DFT results

## amorphous In-Ga-Zn oxide (In:Ga:Zn = 1:1:2), O atom (bonded to 3 In and 1 Zn; 2.49 Å from the defect) at an O vacancy holding one H (charge -1; as H on metal; the missing O was bonded to 1 Ga and 2 Zn; nearest metals Zn at 1.6 Å, Zn at 1.9 Å, Ga at 2.0 Å, Zn at 2.9 Å and Ga at 3.3 Å)
r2SCAN results
remark: such values missed their lab check; a learned potential made the glass; it may ionize in a larger cell; metals trap two of the electrons, and in HSE06 such forms are almost never as stable as charge +1
quadrupole coupling C_Q of ¹⁷O: 4.31 MHz
field-gradient asymmetry η: 0.63

## SiO2 (amorphous, 4.1 surface OH per nm²), surface O atom (bonded to Si, and to Zr of the adsorbate; 0.5 Å below the adsorbate-free surface's top heavy atom; one of 2 alike) beside the adsorbed product of the step O-H* + O-ZrCl3* → (O)2ZrCl2* + HCl (earlier: ZrCl4 binds at O-H and loses Cl as HCl), coverage 0.69 per nm²
HSE06 ΔSCF on r2SCAN+rVV10 geometries results
remark: its lab check passed, but had no case like this; one small patch, and a learned potential made the glass; the surface is metastable, as it has a lower form; the product may have lower forms
core-level O 1s binding energy (from the vacuum level of the adsorbate-free surface, calibrated to one measured line): 537.52 eV
core-level O 1s binding-energy shift (relative to the substrate's own line): -0.65 eV

## CH3C(CH2)N adsorbed on the W (110) facet
RPBE//rev-vdW-DF2 results
remark: the same calculation in rev-vdW-DF2 missed its lab check
formation energy (against CH4(g), NH3(g) and H2(g)): 2.06 eV

## amorphous mixed oxide of indium, gallium and zinc in the atomic proportions 3:2:1, O atom (of a hydroxyl; neighbours Ga at 1.85 Å (which has 4 O), Zn at 2.18 Å (5 O); H at 0.972 Å; 0.97 Å from the defect) at interstitial H (charge +1; as a hydroxyl; nearest metals Ga at 2.4 Å, Zn at 2.5 Å, Ga at 3.1 Å, In at 3.2 Å and Zn at 3.7 Å)
LAK on r2SCAN geometries results
remark: such values missed their lab check; a learned potential made the glass; the sign means little, as η is near 1
quadrupole coupling C_Q of ¹⁷O: -6.77 MHz
field-gradient asymmetry η: 0.84

## L12 NbZn3
rev-vdW-DF2 results
remark: not checked against measurements
harmonic free energy of formation at 200 °C: -0.125 eV/atom
harmonic free energy of formation at 300 °C: -0.117 eV/atom
harmonic free energy of formation at 400 °C: -0.108 eV/atom

## SiF2(CH3)2 adsorbed on the Mo (110) facet
RPBE//rev-vdW-DF2 results
remark: the same calculation in rev-vdW-DF2 missed its lab check
adsorption energy (negative if bound): 0.20 eV
formation energy (against CH4(g), SiH4(g), HF(g) and H2(g)): -1.67 eV

## zinc-blende cadmium sulfide, point defect Ga_Cd
r2SCAN with HSE06 band edges + a hydrogenic model with r2SCAN's band mass results
remark: this method missed its lab check
transition level above valence band (+1/0): 2.08 eV
transition level below conduction band (+1/0): 0.03 eV
measured: CdS (P63mc): defect level below the conduction band = 33.1 meV, or 0.0331 eV (for Ga, donor), defect level below the conduction band = 33 meV (for Ga, donor, Cd site)

## Ni5Ge3 (space group C2/c), r2SCAN structure, axes c < b < a
r2SCAN+SOC + Boltzmann transport with a constant relaxation time results
remark: the same calculation in r2SCAN missed its lab check on Hall coefficients for a constant mean free path
ordinary weak-field Hall coefficient at 295 K (negative if electron-like) (averaged over directions): 0.732 ×10⁻¹⁰ m³/C

## VO(OH)(g) dissociating to VO(g) and OH(g)
CCSD(T)//ωB97X-D3(BJ) results
remark: not checked against measurements; some of this molecule's thresholds have a large triples correction
bond dissociation energy at 0 K: 4.56 eV

## amorphous Si3N4 with surface densities of 4.3 NH2 and 4.3 NH per nm², reaction [C5H7O2]* + HfCp2Cl2 → Cl* + [C5H7O2]Hf(C5H5)2Cl (HfCp2Cl2 = dichlorobis(cyclopentadienyl)hafnium) at a full inhibitor layer of acetylacetone (enol) (bound by Hacac + NH2* → C5H7O2* + NH3; 3.4 per nm²), less one molecule per cell,, 1.16 nm² cell, gas at 10 Pa
transition-state theory on optB88-vdW//r2SCAN+rVV10 results
remark: not checked against measurements; a higher saddle may lie on the way; from a constrained structure, not a true saddle; its edge-sharing tetrahedra may be unusually reactive; one patch of a glass that a learned potential made; the slab has a lower form; with estimated vibrations
log10 of the rate constant of the reaction from the adsorbed state in s⁻¹ (250 °C): -24.3

## scandium trialuminide (Al3Sc) (space group Pm-3m), point defect W_Sc
RPBE + defect scattering theory results
remark: not checked against measurements
residual resistivity in the dilute limit: 13.2 μΩ cm per at.%

## gaseous SrBr2, name: strontium dibromide
ωB97X-D3(BJ) results
Hirshfeld charge on the Sr atom: 0.91 e
Hirshfeld charge on each Br atom: -0.45 e

## dissociation step [NiCl(H2O)5]⁺ = [NiCl(OH)(H2O)4] + H⁺ (aqueous)
PBE0-D3(BJ)/SMD//B3LYP-D4 with no outer waters and a literature proton hydration energy results
remark: the same calculation in ωB97M-V/SMD missed its lab check; the method's mean absolute error on like measurements is 4.1 log units
pKa at 25 °C: 13.9

## CH3C(O)CHC(CH2)O* dissociation to CH3CCHC(CH2)O* + O* on the CoSi(100) surface exposing both Co and Si
harmonic transition-state theory on r2SCAN+rVV10//rev-vdW-DF2 results
remark: the same calculation in rev-vdW-DF2 missed its lab check on barriers; the slab's lower magnetic state isn't used
log10 of the forward rate constant in s⁻¹ (200 °C): -1.6
log10 of the forward rate constant in s⁻¹ (300 °C): 0.9
log10 of the forward rate constant in s⁻¹ (400 °C): 2.7
log10 of the backward rate constant in s⁻¹ (300 °C, per site at unit coverages): 1.6

## Si DB backed by three C atoms near the interface of SiO2 with the polar faces of 4H-SiC, interface model 3, 0.6 Å into the 4H-SiC from interface 1, the Si face, (0001), of 4H-SiC against SiO2, total charge +1, reaction: Si-H → bare Si + H in a nearby bond
r2SCAN + transition-state theory with a kT/h prefactor results
remark: one path at one site in one model; the bonds that change differ from those named; the same calculation in HSE06 missed its lab check
log10 of the zero-point-corrected reverse rate per second (at 125 °C): 2.4
log10 of the zero-point-corrected reverse rate per second (at 400 °C): 6.9

## clean Si(001)-(2×1) with a subsurface As atom under the reaction site, reaction BH3(g) → BH2* + H* (dissociative adsorption) at the two atoms of one dimer (bare Si and bare Si), 2.36 nm² cell
r2SCAN+rVV10 results
zero-point correction to the activation barrier (from the adsorbed state): -0.05 eV
zero-point correction to the transition-state energy (relative to the separated reactants): 0.06 eV
zero-point correction to the adsorption energy before reaction: 0.11 eV
zero-point correction to the reaction energy (from the separated reactants to the product): 0.07 eV

## amorphous Al2O3 with 7.2 OH per nm², reaction O-H* + MoCl5 → O-MoCl4* + HCl at a full inhibitor layer of 1-octanethiol (bound by OctSH + OH* → C8H17S* + H2O; 4.5 per nm²), less one molecule per cell,, 1.11 nm² cell
rev-vdW-DF2//r2SCAN+rVV10 results
remark: not checked against measurements; one patch of a glass that a learned potential made; the slab has a lower form
reaction energy (from the separated reactants to the separated products): 1.18 eV

## the gas-phase dissociative ionization e⁻ + MgCl(NHtBu) → MgCl + NHtBu⁺ (rearranged) + 2 e⁻
ωB97M-V//ωB97X-D3(BJ) results
remark: not checked against measurements
thermochemical threshold energy at 0 K: 8.26 eV

## second intermediate minimum on the reaction path for Si–N bond rupture by H2O with NH3 assistance in the water-solvated SiN_x model cluster Si(NHSiH3)2F-NHSiH3, 3 further explicit waters, etchant at 1 mol/L, associative path; at this point: adduct
ωB97M-V/SMD//B3LYP-D4 results
Si-N Wiberg bond order (bond to the leaving group): 0.41
intrinsic atomic orbital charge on the central Si: 1.78 e
intrinsic atomic orbital charge on the leaving N: -0.94 e
Si-O Wiberg bond order (new bond): 0.70

## (001)-oriented TiO2/HfO2 superlattice in the rutile structure, 5 and 1 cation planes in turn, stress-free, space group C2/m
DD-PBE0 on r2SCAN+rVV10 geometries results
remark: not checked against measurements; the rutile cell can't hold a distortion that may lower it
theoretical band gap: 3.3 eV

## C2H5 on the Al/Rh-terminated (110) surface of RhAl
RPBE//rev-vdW-DF2 results
remark: the same calculation in rev-vdW-DF2 missed its lab check
formation energy (against CH4(g) and H2(g)): 1.94 eV

## interstitial O in amorphous In-Ga-Zn-O with an In:Ga:Zn atomic ratio of 1:3:2, at a site where it rests at charge 0 as a peroxide ion, with O bonded to Ga at 1.88 Å, Zn at 2.08 Å, and O bonded to Ga at 1.84 Å
HISS results
remark: a learned potential made the glass; not checked against measurements, and a related check on crystals missed; a single hole may be bound too weakly; one site in one model
transition level below conduction band (0/-1): 1.54 eV
transition level below conduction band (-1/-2): 1.92 eV
transition level above valence band (0/-1): 2.21 eV
transition level above valence band (-1/-2): 1.83 eV

## clean monoclinic ZrO2(001) surface, surface Zr atom (bonded to 5 O; 0.9 Å below the surface's top heavy atom; one of 4 alike)
r2SCAN ΔSCF on r2SCAN+rVV10 geometries results
remark: its lab check passed, but had no case like this; the surface is metastable, as it has a lower form; less sure for a transition metal in a compound
core-level Zr 3d5/2 binding-energy shift (relative to the substrate's own line): -0.03 eV
initial-state part of the Zr 3d5/2 shift (relative to the substrate's own line): -0.22 eV
final-state (screening) part of the Zr 3d5/2 shift (relative to the substrate's own line): 0.19 eV

## aqueous cleavage of the Ge-Ge bond of Ge(OH)2-Ge on an edge of a ten-atom cage cut from germanium and capped with H, as on a (100) face (a cluster model of germanium) by HF, 3 further explicit waters, etchant at 1 mol/L, associative path
LC-ωPBE-D3(BJ)/SMD//B3LYP-D4 results
remark: this method missed its lab check
Gibbs energy of the reactant complex relative to the separated reactants (25 °C): 9.6 kJ/mol
Gibbs energy of the first transition state relative to the separated reactants (Ge-F forms and 2 H transfers, 25 °C): 71.2 kJ/mol
Gibbs energy of the first intermediate relative to the separated reactants (adduct, 25 °C): 72.2 kJ/mol
Gibbs energy of the second transition state relative to the separated reactants (Ge-Ge breaks, 25 °C): 142.3 kJ/mol
Gibbs energy of the second intermediate relative to the separated reactants (with the bond broken and a new group on the center, 25 °C): 140.9 kJ/mol
Gibbs energy of the third intermediate relative to the separated reactants (with the bond broken and a new group on the center, 25 °C): 148.0 kJ/mol

## rutile TiO2 with 2 Ga for Ti and 2 Ta for Ti in 8 formula units, lowest arrangement found, stress-free, space group Cm, the ideal rutile cell's axes a ≤ b
r2SCAN+rVV10 results
remark: not checked against measurements; functionals disagree on whether it's polar; the cell is polar, so this may be a frozen ferroelectric's response; undoped rutile TiO2 comes out much too soft; includes local shifts around the defects
ionic polarization from formal charges: 4.8 μC/cm²

## bare bixbyite Y2O3(111), ligand transfer O* + Hacac → O-H* + acac*, which hands acac to a top Y atom (originally bonded to 5 O), 1.94 nm² cell
transition-state theory on HSE06-D3(BJ)//r2SCAN+rVV10 results
remark: not checked against measurements; a lower path may exist
log10 of the rate constant of crossing the barrier in s⁻¹ (from the adsorbed state, 150 °C): 11.7
log10 of the rate constant of crossing the barrier in s⁻¹ (from the adsorbed state, 250 °C): 11.9
log10 of the rate constant of crossing the barrier in s⁻¹ (from the adsorbed state, 350 °C): 12.1

## Sr3Ge2N2 (space group P21/m), r2SCAN structure, axes b < a < c
PBEsol + Boltzmann transport with a constant mean free path results
remark: the same calculation in r2SCAN missed its lab check; so anisotropic that a polycrystal's value can lie far from the mean; numerically unsure, as it hardly conducts in one direction
ordinary weak-field Hall coefficient at 295 K (negative if electron-like) (averaged over directions): 1.83 ×10⁻¹⁰ m³/C

## IGZO (InGaZnO4) (space group P2/m), V_Ga-H_i, with its cations ordered, net spin 1 μB at charge -1 and 0 μB at charge -2
HSE06 results
remark: one charge is never the lowest (negative U)
mass-weighted displacement ΔQ between the charge states (-1/-2): 3.35 amu^½ Å
largest displacement of an atom between the charge states (-1/-2): 0.19 Å

## the gas-phase reaction SnEtCl3 → SnEtCl2 + Cl
ωB97M-V//PBE0-D3(BJ) results
bond dissociation enthalpy at 298 K: 367.3 kJ/mol
Gibbs energy of reaction at 298 K and 1 bar: 327 kJ/mol
Gibbs energy of reaction at 500 K and 1 bar: 298 kJ/mol
Gibbs energy of reaction at 700 K and 1 bar: 269 kJ/mol

## unimolecular decomposition of PCl2(NCO)(g) to PCl(NCO)(g) and Cl(g)
r2SCAN-D4//ωB97X-D3(BJ) results
remark: not checked against measurements
bond dissociation energy at 0 K: 3.24 eV

## amorphous Ta2O5 with 4.7 OH per nm², MoO2Cl2 adsorbed on a full inhibitor layer of trimethoxy(propyl)silane (bound by Si(nPr)(OMe)3 + H* → SiC5H13O2* + CH4O; 1.6 per nm²), less one molecule per cell,, 1.27 nm² cell, gas at 10 Pa
transition-state theory on rev-vdW-DF2//r2SCAN+rVV10 results
remark: not checked against measurements; one patch of a glass that a learned potential made; the slab has a lower form; with estimated vibrations
log10 of the equilibrium fractional coverage by the intact molecule, ignoring reactions (400 °C): -6.5

## water-solvated Si(OSiH3)2(NH2)-NHSiH3, before any attack on the bond shown by the dash
ωB97M-V/SMD//B3LYP-D4 results
Si-N Wiberg bond order (bond to the leaving group): 0.78
intrinsic atomic orbital charge on the central Si: 1.84 e
intrinsic atomic orbital charge on the leaving N: -1.20 e
HOMO energy: -9.885 eV
LUMO energy (may be a diffuse state): 0.832 eV